Relaxed structures from a DFT study of Ni on Ga's site at the perfect screw dislocation in GaP (F-43m)

They can include metastable forms and reference structures, such as a clean host or a free molecule. Learned potentials proposed many of the starting structures, and made any amorphous part.

The defect in the dipole's cell (Ga287NiP288, net moment 1 μB), relaxed in r2SCAN:
576
Lattice="20.4179 -18.8984 1.9269 19.8643 18.8984 -1.9277 0 0 15.4207" pbc="T T T"
Ga 28.946 9.837 -0.948
P 13.308 8.986 -0.712
P 26.707 9.096 -0.739
Ga 13.305 6.627 -0.641
Ga 15.532 9.789 -0.571
Ga 22.233 9.865 -0.55
Ga 24.451 13.032 -0.58
P 17.797 5.89 -0.478
P 24.484 5.945 -0.547
Ga 20.019 6.698 -0.466
P 20.008 9.059 -0.509
P 15.529 12.15 -0.539
P 22.223 12.227 -0.492
Ga 17.75 12.958 -0.456
Ga 17.827 3.532 -0.335
P 17.727 15.317 -0.316
Ga 19.939 16.137 -0.289
Ga 15.795 0.368 -0.034
Ga 39.148 0.386 0.019
P 19.867 18.491 -0.034
P 13.644 -0.484 0.05
P 26.934 -0.33 0.133
Ga 5.562 0.458 0.096
Ni 28.874 0.658 0.056
P 24.734 -3.497 0.398
Ga 13.578 -2.841 0.37
P 5.474 2.805 0.37
Ga 34.584 3.472 0.393
Ga 26.974 -2.682 0.53
P 32.359 2.647 0.527
Ga 7.7 3.554 0.611
Ga 11.35 -6.052 0.738
P 11.396 -3.733 0.661
P 7.7 5.925 0.715
P 29.218 -6.676 0.823
Ga 30.079 6.676 0.845
P 30.081 9.041 0.931
Ga 9.932 6.67 1.034
P 9.937 9.037 0.957
P 9.09 -6.701 1.066
Ga 27.83 3.612 1.143
P 27.832 5.962 1.131
Ga 31.433 -5.889 1.151
P 31.404 -3.49 1.23
Ga 12.176 9.788 1.168
Ga 25.591 9.879 1.229
P 12.239 2.679 1.3
P 14.439 5.859 1.33
P 25.591 12.247 1.302
Ga 6.767 -2.664 1.448
Ga 16.664 6.659 1.427
Ga 23.366 6.726 1.389
P 16.655 9.02 1.374
P 23.36 9.088 1.361
Ga 18.88 9.825 1.42
Ga 14.399 12.938 1.372
P 4.554 -3.501 1.515
Ga 33.651 -2.797 1.517
P 10.305 -0.552 1.505
P 25.62 2.79 1.515
Ga 14.455 3.496 1.476
P 21.142 5.919 1.47
P 18.868 12.186 1.466
Ga 21.09 12.994 1.46
P 18.951 2.742 1.629
Ga 21.165 3.558 1.61
P 21.057 15.353 1.612
P 33.498 -0.445 1.809
P 23.401 -0.388 1.927
Ga 2.195 0.42 1.923
Ga 12.443 0.355 1.85
Ga 19.035 0.389 1.908
Ga 25.576 0.423 1.862
Ga 35.752 0.361 1.919
P 16.828 -0.433 1.957
P 6.686 -0.325 2.003
P 19.221 -16.156 2.195
Ga 21.437 -15.338 2.214
P 21.337 -3.55 2.213
Ga 16.888 -2.79 2.195
P 21.414 -12.979 2.349
P 14.675 -3.604 2.317
Ga 23.551 -2.735 2.253
P 35.722 2.708 2.278
Ga 4.36 3.584 2.309
Ga 16.936 -12.249 2.388
Ga 23.637 -12.175 2.425
P 16.931 -9.885 2.442
Ga 19.156 -9.078 2.398
P 19.146 -6.717 2.353
Ga 14.683 -5.964 2.443
Ga 21.368 -5.908 2.361
P 14.709 -13.056 2.477
P 23.634 -9.812 2.456
P 25.863 -6.645 2.523
Ga 10.197 -2.801 2.499
Ga 12.456 -9.111 2.645
Ga 25.86 -9.007 2.588
P 28.131 -3.506 2.567
P 8.826 2.885 2.625
Ga 31.229 3.472 2.579
P 12.46 -6.754 2.663
Ga 28.105 -5.878 2.706
P 31.215 5.848 2.703
Ga 28.735 0.513 2.931
Ga 8.744 0.563 2.897
Ga 28.95 9.848 2.907
P 28.965 2.836 3.034
P 11.079 5.871 3.028
P 32.594 -6.751 3.075
Ga 7.964 -5.864 3.054
Ga 11.079 3.498 3.125
Ga 26.717 6.713 3.111
P 13.297 9.02 3.146
P 26.716 9.081 3.122
P 7.987 -3.487 3.216
Ga 30.34 -2.814 3.245
Ga 13.307 6.652 3.217
P 24.486 5.945 3.31
P 20.005 9.051 3.345
Ga 15.528 9.801 3.284
Ga 22.23 9.858 3.304
P 15.518 12.164 3.315
Ga 24.448 13.024 3.269
P 34.804 -3.6 3.422
Ga 24.503 3.586 3.435
P 17.79 5.878 3.377
Ga 20.013 6.69 3.388
P 22.222 12.219 3.361
Ga 17.742 12.966 3.4
Ga 37.019 -2.79 3.549
Ga 3.406 -2.725 3.501
P 15.591 2.703 3.462
Ga 17.814 3.517 3.522
P 17.712 15.327 3.541
P 22.289 2.775 3.556
Ga 19.927 16.143 3.571
P 3.264 -0.379 3.832
P 26.738 -0.368 3.81
P 36.953 -0.432 3.786
Ga 15.635 0.357 3.826
Ga 22.341 0.421 3.837
Ga 39.161 0.387 3.84
P 19.842 18.498 3.833
P 13.387 -0.458 3.923
P 20.151 -0.407 3.861
Ga 5.446 0.426 3.917
Ga 32.563 0.353 3.887
P 22.563 -16.124 4.118
P 18.009 -3.582 4.136
Ga 20.222 -2.763 4.113
Ga 18.083 -15.381 4.151
P 24.681 -3.517 4.247
Ga 13.526 -2.809 4.225
P 30.422 -0.567 4.229
P 5.486 2.797 4.227
P 18.063 -13.019 4.295
Ga 20.287 -12.21 4.284
P 20.279 -9.848 4.328
P 22.494 -6.681 4.314
Ga 18.029 -5.942 4.275
Ga 26.896 -2.705 4.335
Ga 34.588 3.493 4.267
P 24.758 -12.956 4.358
Ga 13.584 -12.276 4.448
Ga 15.811 -9.112 4.386
Ga 22.504 -9.042 4.368
P 15.809 -6.751 4.356
Ga 24.719 -5.878 4.407
P 32.369 2.678 4.429
Ga 26.983 -12.17 4.532
P 13.587 -9.917 4.523
P 26.983 -9.813 4.539
P 11.279 -3.51 4.497
Ga 7.69 3.671 4.507
Ga 11.299 -5.906 4.587
P 7.684 6.001 4.585
P 29.229 -6.71 4.689
Ga 30.077 6.66 4.693
Ga 29.22 -9.068 4.763
P 9.941 9.044 4.818
P 30.078 9.028 4.777
P 9.081 -6.68 4.926
Ga 9.937 6.681 4.89
Ga 31.49 -6.058 5.006
P 27.85 5.895 4.998
P 31.533 -3.74 5.084
Ga 27.844 3.516 5.096
Ga 12.177 9.79 5.059
Ga 25.583 9.879 5.076
P 12.228 2.631 5.185
P 14.433 5.842 5.183
Ga 23.361 6.721 5.246
P 16.654 9.017 5.225
P 23.356 9.083 5.216
P 25.577 12.239 5.157
Ga 14.402 12.93 5.245
Ga 6.786 -2.7 5.277
Ga 14.449 3.472 5.34
P 21.139 5.918 5.324
Ga 16.66 6.651 5.281
Ga 18.88 9.824 5.273
P 18.87 12.187 5.317
Ga 21.094 12.998 5.311
P 4.561 -3.515 5.363
Ga 33.713 -2.843 5.374
P 25.614 2.795 5.376
Ga 8.717 0.52 5.516
P 18.95 2.741 5.481
Ga 21.165 3.559 5.463
P 21.066 15.359 5.46
P 33.767 -0.486 5.688
Ga 19.018 0.386 5.737
Ga 25.673 0.455 5.721
P 6.578 -0.374 5.792
P 16.822 -0.441 5.755
P 23.468 -0.374 5.792
Ga 2.187 0.42 5.808
Ga 35.921 0.362 5.778
Ga 12.359 0.319 5.92
P 19.221 -16.159 6.043
Ga 16.879 -2.795 6.036
Ga 21.437 -15.344 6.063
P 14.667 -3.613 6.141
P 21.342 -3.544 6.077
Ga 23.556 -2.724 6.123
P 35.752 2.704 6.127
Ga 4.357 3.584 6.149
P 21.415 -12.984 6.202
Ga 16.938 -12.242 6.246
P 19.148 -6.713 6.214
Ga 21.371 -5.904 6.221
P 14.712 -13.043 6.345
Ga 23.638 -12.178 6.28
P 16.932 -9.88 6.303
P 23.63 -9.818 6.311
Ga 19.157 -9.074 6.256
Ga 14.679 -5.973 6.283
Ga 25.859 -9.029 6.439
P 25.85 -6.667 6.371
P 28.083 -3.525 6.377
P 8.822 2.76 6.415
Ga 12.451 -9.118 6.466
P 12.451 -6.757 6.458
Ga 28.082 -5.889 6.544
P 30.421 -0.578 6.54
Ga 31.179 3.502 6.484
Ga 10.198 -2.895 6.566
P 31.206 5.87 6.569
Ga 28.946 9.832 6.759
Ga 7.945 -5.878 6.92
Ga 30.334 -2.901 6.888
P 10.294 -0.57 6.91
P 11.066 5.864 6.879
Ga 26.708 6.728 6.944
P 32.593 -6.751 6.997
P 28.964 2.75 7.013
Ga 11.04 3.498 6.955
P 13.308 8.986 7.002
P 26.709 9.085 6.963
P 7.949 -3.514 7.102
Ga 13.306 6.626 7.071
Ga 15.533 9.789 7.141
Ga 24.451 13.032 7.127
P 17.798 5.889 7.233
P 24.485 5.94 7.163
Ga 20.021 6.696 7.246
P 20.008 9.057 7.201
Ga 22.234 9.863 7.159
P 15.529 12.15 7.174
P 22.223 12.226 7.218
P 34.805 -3.609 7.315
Ga 3.418 -2.717 7.349
P 15.62 2.71 7.325
Ga 24.501 3.582 7.312
Ga 17.749 12.959 7.255
Ga 37.016 -2.793 7.423
P 22.284 2.774 7.411
Ga 17.831 3.53 7.379
P 17.726 15.318 7.397
Ga 19.938 16.137 7.423
Ga 32.487 0.319 7.532
P 3.342 -0.367 7.692
P 20.122 -0.403 7.71
P 26.719 -0.375 7.707
P 36.955 -0.439 7.703
Ga 15.8 0.367 7.682
Ga 22.327 0.419 7.677
Ga 39.152 0.387 7.727
P 19.862 18.492 7.68
P 13.647 -0.485 7.764
Ga 5.561 0.458 7.807
Ga 28.864 0.518 7.947
P 22.557 -16.121 7.976
Ga 18.099 -15.371 8.006
P 17.993 -3.575 7.99
Ga 20.207 -2.759 7.967
P 18.071 -13.014 8.149
Ga 20.293 -12.206 8.138
Ga 18.02 -5.936 8.13
P 24.701 -3.518 8.104
Ga 13.579 -2.842 8.082
P 5.474 2.805 8.081
Ga 34.588 3.471 8.105
P 24.76 -12.953 8.217
P 20.283 -9.846 8.182
Ga 15.803 -9.103 8.243
Ga 22.508 -9.041 8.224
P 15.797 -6.74 8.212
P 22.499 -6.68 8.17
Ga 26.925 -2.704 8.204
Ga 13.577 -12.253 8.309
Ga 24.725 -5.878 8.261
P 32.367 2.633 8.254
Ga 7.7 3.554 8.321
Ga 26.98 -12.149 8.417
P 13.571 -9.885 8.379
P 26.985 -9.794 8.408
Ga 11.35 -6.054 8.448
P 11.396 -3.735 8.372
P 7.7 5.925 8.426
P 29.221 -6.679 8.537
Ga 29.226 -9.049 8.621
Ga 30.081 6.687 8.56
P 30.084 9.05 8.641
Ga 9.932 6.671 8.745
P 9.937 9.038 8.669
P 9.089 -6.704 8.774
Ga 31.439 -5.903 8.869
Ga 27.833 3.671 8.919
P 27.829 6.001 8.854
Ga 12.176 9.788 8.883
Ga 25.591 9.881 8.932
P 31.417 -3.507 8.957
P 12.24 2.679 9.01
P 14.439 5.859 9.042
P 25.591 12.248 9.007
Ga 16.665 6.658 9.137
Ga 23.369 6.724 9.103
P 16.656 9.02 9.085
P 23.362 9.087 9.07
Ga 18.88 9.825 9.13
Ga 14.4 12.936 9.086
P 4.554 -3.501 9.223
Ga 33.663 -2.805 9.23
Ga 6.767 -2.664 9.158
P 10.305 -0.553 9.215
P 25.634 2.797 9.233
Ga 14.456 3.496 9.187
P 21.146 5.918 9.182
P 18.868 12.186 9.177
Ga 21.09 12.994 9.17
P 18.958 2.742 9.344
Ga 21.174 3.556 9.328
P 21.056 15.353 9.322
P 33.525 -0.454 9.527
P 23.42 -0.379 9.65
Ga 2.192 0.42 9.635
Ga 12.443 0.354 9.561
Ga 19.048 0.39 9.636
Ga 25.6 0.43 9.586
Ga 35.77 0.36 9.63
P 16.838 -0.431 9.675
P 6.685 -0.325 9.714
P 19.223 -16.156 9.903
Ga 21.438 -15.337 9.923
P 21.338 -3.546 9.925
Ga 16.892 -2.788 9.91
P 14.678 -3.602 10.029
Ga 23.552 -2.728 9.97
P 35.731 2.709 9.987
Ga 4.359 3.585 10.02
P 21.415 -12.977 10.059
Ga 16.936 -12.249 10.098
Ga 23.637 -12.173 10.135
Ga 19.156 -9.077 10.108
P 19.147 -6.715 10.063
Ga 21.368 -5.905 10.072
P 14.709 -13.057 10.188
P 16.931 -9.885 10.152
P 23.635 -9.809 10.167
P 25.865 -6.64 10.231
Ga 14.685 -5.961 10.154
Ga 10.198 -2.801 10.208
Ga 25.861 -9.002 10.299
P 28.126 -3.482 10.256
P 8.826 2.885 10.335
Ga 31.224 3.501 10.309
Ga 12.459 -9.106 10.356
P 12.462 -6.75 10.374
Ga 28.104 -5.859 10.408
P 31.226 5.872 10.417
Ga 8.744 0.563 10.607
Ga 28.903 0.564 10.554
Ga 28.952 9.859 10.617
P 11.079 5.871 10.738
P 32.594 -6.751 10.796
Ga 7.965 -5.863 10.761
P 28.973 2.891 10.793
Ga 11.079 3.498 10.835
Ga 26.71 6.75 10.829
P 26.713 9.107 10.834
P 7.988 -3.486 10.925
Ga 13.307 6.652 10.928
P 13.297 9.02 10.859
Ga 30.339 -2.787 10.953
P 24.492 5.947 11.025
Ga 15.528 9.801 10.995
Ga 22.232 9.858 11.014
P 15.518 12.164 11.028
Ga 24.45 13.023 10.978
P 34.804 -3.602 11.142
P 17.791 5.879 11.087
Ga 20.014 6.69 11.099
P 20.006 9.052 11.055
P 22.223 12.219 11.07
Ga 17.742 12.966 11.111
Ga 3.406 -2.726 11.21
P 15.592 2.704 11.172
Ga 17.815 3.518 11.232
Ga 24.521 3.585 11.158
Ga 37.018 -2.79 11.264
P 22.305 2.777 11.276
P 17.711 15.327 11.254
Ga 19.927 16.143 11.282
P 3.263 -0.379 11.542
P 36.945 -0.433 11.509
P 26.858 -0.315 11.495
Ga 15.635 0.358 11.538
P 19.84 18.498 11.546
P 13.388 -0.457 11.634
P 20.188 -0.399 11.587
Ga 5.445 0.426 11.627
Ga 22.394 0.425 11.578
Ga 32.587 0.362 11.598
Ga 39.155 0.387 11.557
P 22.562 -16.123 11.829
P 18.019 -3.575 11.849
Ga 20.234 -2.755 11.83
Ga 18.089 -15.378 11.86
Ga 13.528 -2.807 11.935
P 30.458 -0.54 11.935
P 5.486 2.797 11.937
P 18.067 -13.016 12.005
Ga 20.29 -12.205 11.994
P 20.283 -9.843 12.037
P 22.502 -6.671 12.023
Ga 18.036 -5.935 11.987
P 24.7 -3.496 11.954
Ga 26.913 -2.659 12.031
Ga 34.601 3.502 11.974
P 24.758 -12.954 12.069
Ga 15.817 -9.104 12.097
Ga 22.508 -9.035 12.078
P 15.815 -6.744 12.067
Ga 24.727 -5.861 12.114
P 32.389 2.69 12.134
Ga 13.594 -12.263 12.16
Ga 26.983 -12.167 12.242
P 13.594 -9.906 12.234
P 26.983 -9.809 12.25
P 11.28 -3.506 12.207
Ga 7.689 3.671 12.217
Ga 11.302 -5.901 12.297
P 7.684 6.002 12.294
P 29.225 -6.697 12.395
Ga 30.082 6.686 12.405
Ga 29.219 -9.058 12.472
P 9.94 9.048 12.525
P 30.084 9.049 12.488
P 9.082 -6.671 12.636
Ga 9.937 6.684 12.599
Ga 31.482 -6.039 12.72
P 27.847 5.956 12.713
P 31.519 -3.718 12.8
Ga 27.862 3.598 12.799
Ga 12.175 9.795 12.768
Ga 25.581 9.887 12.792
P 12.227 2.632 12.895
P 14.433 5.842 12.893
P 16.655 9.017 12.935
P 23.356 9.086 12.927
P 25.576 12.246 12.87
Ga 6.786 -2.7 12.986
Ga 14.448 3.472 13.049
P 21.139 5.921 13.034
Ga 16.66 6.652 12.991
Ga 23.362 6.724 12.956
Ga 18.881 9.824 12.982
P 18.872 12.187 13.027
Ga 14.399 12.934 12.956
Ga 21.096 12.998 13.021
P 4.562 -3.516 13.072
Ga 33.702 -2.838 13.087
P 25.65 2.808 13.098
Ga 8.716 0.521 13.225
P 18.951 2.743 13.19
Ga 21.165 3.562 13.172
P 21.067 15.359 13.169
P 33.743 -0.484 13.422
Ga 19.024 0.388 13.445
P 6.577 -0.374 13.502
P 16.827 -0.438 13.463
P 23.581 -0.35 13.532
Ga 2.186 0.42 13.519
Ga 35.903 0.362 13.504
Ga 25.845 0.469 13.473
Ga 12.355 0.319 13.629
Ga 16.882 -2.792 13.746
P 19.222 -16.158 13.755
Ga 21.437 -15.343 13.774
P 21.367 -3.528 13.79
Ga 23.588 -2.704 13.84
P 35.753 2.707 13.839
P 21.416 -12.982 13.912
P 19.159 -6.703 13.924
Ga 21.384 -5.891 13.932
P 14.67 -3.609 13.851
Ga 4.356 3.584 13.86
Ga 16.945 -12.235 13.957
Ga 23.638 -12.176 13.991
P 16.939 -9.872 14.013
P 23.631 -9.815 14.02
Ga 19.164 -9.066 13.967
Ga 14.684 -5.967 13.994
P 14.721 -13.034 14.054
Ga 25.859 -9.024 14.149
P 25.852 -6.661 14.079
P 28.073 -3.512 14.086
P 8.821 2.76 14.125
Ga 12.458 -9.107 14.176
P 12.455 -6.748 14.169
P 30.291 -0.505 14.232
Ga 31.184 3.527 14.166
Ga 28.079 -5.874 14.252
Ga 10.197 -2.894 14.277
P 31.216 5.89 14.273
Ga 7.945 -5.875 14.632
Ga 30.306 -2.838 14.584
P 10.292 -0.569 14.621
P 28.987 2.736 14.644
P 11.066 5.865 14.588
P 32.589 -6.744 14.705
Ga 11.039 3.499 14.664
Ga 26.706 6.742 14.663
P 7.948 -3.512 14.813
P 34.799 -3.606 15.026
P 15.617 2.71 15.033
Ga 24.499 3.584 15.011
Ga 37.011 -2.793 15.134
Ga 3.42 -2.718 15.059
P 22.282 2.777 15.118
Ga 32.408 0.323 15.245
P 3.345 -0.368 15.401
P 20.133 -0.4 15.411
P 36.95 -0.439 15.419
Ga 22.343 0.421 15.369
P 22.556 -16.122 15.688
Ga 18.1 -15.37 15.717
P 17.998 -3.571 15.699
Ga 20.213 -2.755 15.673
Ga 20.295 -12.203 15.848
Ga 18.025 -5.932 15.839
P 18.074 -13.012 15.86
P 24.76 -12.953 15.927
P 20.288 -9.842 15.893
Ga 22.513 -9.034 15.934
P 15.801 -6.735 15.922
P 22.51 -6.671 15.882
Ga 13.586 -12.242 16.017
Ga 15.808 -9.097 15.953
Ga 24.738 -5.862 15.971
Ga 26.98 -12.149 16.126
P 13.577 -9.876 16.089
P 26.985 -9.793 16.117
Ga 29.226 -9.046 16.329
